Q: What does CCSD(T)//ωB97X-D3(BJ) give for the reaction YH2(g) → YH(g) + H(g) (remark: not checked against measurements)?
A: The bond dissociation energy (BDE) at 0 K is 2.47 eV.

Task: estimate the ωB97M-V//ωB97X-D3(BJ) result for the gas-phase dissociation RhCl(CO) → RhCl + CO (remark: not checked against measurements; a ground state's spin is unsure).
Answer: bond dissociation energy (BDE) at 0 K 1.70 eV

Task: estimate the B2GP-PLYP-D3(BJ)//ωB97X-D3(BJ) result for the dissociation of gaseous CoF(OH) into CoF and OH (remark: not checked against measurements; an electronic state is unsure; a ground state's spin is unsure).
Answer: bond dissociation energy (BDE) at 0 K 4.41 eV

Task: estimate the CCSD(T)//ωB97X-D3(BJ) result for the reaction ScOCl(g) → ScCl(g) + O(g) (remark: not checked against measurements; a ground state's spin is unsure).
Answer: bond dissociation energy (BDE) at 0 K 7.11 eV

Task: estimate the ωB97M-V//ωB97X-D3(BJ) result for the gas-phase dissociation InH2(NH2) → InH(NH2) + H (remark: not checked against measurements).
Answer: bond dissociation energy (BDE) at 0 K 3.10 eV

Q: What does PBE0-D3(BJ)//ωB97X-D3(BJ) give for the gas-phase dissociation AlMe(iBu) → AlMe + iBu (remark: not checked against measurements)?
A: The bond dissociation energy (BDE) at 0 K is 1.80 eV.

Q: What does B2GP-PLYP-D3(BJ)//ωB97X-D3(BJ) give for the reaction SiF(NH2)3(g) → Si(NH2)3(g) + F(g) (remark: not checked against measurements)?
A: The bond dissociation energy (BDE) at 0 K is 6.99 eV.

Q: What does PBE0-D3(BJ)//ωB97X-D3(BJ) give for the gas-phase dissociation InCl3(NMe3) → InCl2(NMe3) + Cl (remark: not checked against measurements)?
A: The bond dissociation energy (BDE) at 0 K is 4.01 eV.

Q: What does r2SCAN-D4//ωB97X-D3(BJ) give for the gas-phase dissociation MoCl5 → MoCl4 + Cl (remark: not checked against measurements)?
A: The bond dissociation energy (BDE) at 0 K is 2.08 eV.

Q: What does PBE0-D3(BJ)//ωB97X-D3(BJ) give for the gas-phase dissociation GeF4(py) → GeF4 + pyridine (py: pyridine) (remark: not checked against measurements)?
A: The bond dissociation energy (BDE) at 0 K is 0.80 eV.

Task: estimate the B2GP-PLYP-D3(BJ)//ωB97X-D3(BJ) result for the reaction InFI(g) → InF(g) + I(g) (remark: not checked against measurements).
Answer: bond dissociation energy (BDE) at 0 K 0.74 eV

Q: What does B2GP-PLYP-D3(BJ)//ωB97X-D3(BJ) give for the gas-phase dissociation MoCl5(NHMe2) → MoCl4(NHMe2) + Cl (remark: not checked against measurements)?
A: The bond dissociation energy (BDE) at 0 K is 1.97 eV.